Compound, System, Method, E_vac − E_VBM [eV]
2H-tungsten(IV) telluride, "sheet, 1L", PBE, 3.99